Computed values

According to r²SCAN+rVV10, initially clean TiN(100) after O-for-N substitution at 8.4 nm⁻² (0.71 nm^2 surface supercell) has a number of broken back bonds in the cell of 0.0. According to r²SCAN+rVV10, Cl/Si(100), coverage 10.2 Cl nm⁻², adsorbed on the clean p(2×2) buckled-dimer reconstruction (1.18 nm^2 surface supercell) (remark: a rebuilt layer, which a real surface needn't reach) has a number of broken back bonds in the cell of 5. According to r²SCAN+rVV10, initially clean NiSi(010) (Pnma setting, b the shortest axis) after adsorption of 7.1 H/nm² (1.13 nm^2 surface supercell) (remark: a rebuilt layer, which a real surface needn't reach; the starting surface has a lower form) has a number of broken back bonds in the cell of 4. According to r²SCAN+rVV10, N-covered Al(111) at a coverage of 1.2 N atoms/nm², starting from the clean surface (0.83 nm^2 surface supercell) (remark: a rebuilt layer, which a real surface needn't reach) has a number of broken back bonds in the cell of 2.